DFT results

Compound & Space group & System & Theory & Result \\
\hline
LaPdSi3 & I4mm & (100) surface & r2SCAN & workfunction 3.71 eV \\
RbHf$_6$C$_2$N$_4$F$_{21}$ & No. 12 & - & r²SCANh & low-frequency dielectric constant 7.7 \\